Simulation summary

With AMSET without the carriers' screening of phonons (r2SCAN's bands fitted to HSE06's, with spin-orbit coupling), we obtain for CuIn3Se5 (space group P1) a mobility of electrons at 600 K by AMSET of 194 cm²/(V s), a peak power factor with electrons at 600 K by AMSET of 5.4 μW/(cm K²), a Seebeck coefficient with 10¹⁹ electrons per cm³ at 600 K by AMSET of -153 μV/K, a peak figure of merit with electrons at 600 K for an assumed lattice of 0.27, a mobility of electrons at 600 K by AMSET along the second-best axis of 199 cm²/(V s) and a rate at which polar phonons scatter electrons in the pure crystal at 600 K of 58.2 per ps.

With AMSET without the carriers' screening of phonons (r2SCAN's bands fitted to HSE06's, with spin-orbit coupling), we obtain for NaBiSe2 (space group Fd-3m) (temperature: 600, bands: hse06, carriers: electrons, doping: 19) a mobility of electrons at 600 K by AMSET of 8 cm²/(V s), a mobility of electrons at 600 K by AMSET along the second-best axis of 8 cm²/(V s), a share of polar phonons in the pure crystal's scattering of electrons at 600 K of 95 %, a rate at which polar phonons scatter electrons in the pure crystal at 600 K of 288.4 per ps, a mobility with 10¹⁹ electrons per cm³ at 600 K by AMSET of 7 cm²/(V s) and a conductivity with 10¹⁹ electrons per cm³ at 600 K by AMSET of 12 S/cm.